Computed values

Ag3CuIn4Te8 (space group P-4), holes | r2SCAN with spin–orbit coupling (remark: The undoped crystal's own electrons and holes change the coefficient by 10 μV/K or more up to 10¹⁸ per cm³ at 600 K and up to 10¹⁹ at 900 K, and the second set's often at heavier doping and lower temperature too. Those values, of which some even have their sign reversed, hang on the gap, and on giving electrons and holes the same relaxation time. r2SCAN usually makes a gap too narrow. HSE06 gives these bands a gap of 0.77 eV) | highest power factor over relaxation time (300 K) 5.2 ×10¹⁰ W/(m K² s) | highest power factor over relaxation time (600 K) 14 ×10¹⁰ W/(m K² s) | highest power factor over relaxation time (900 K) 23 ×10¹⁰ W/(m K² s)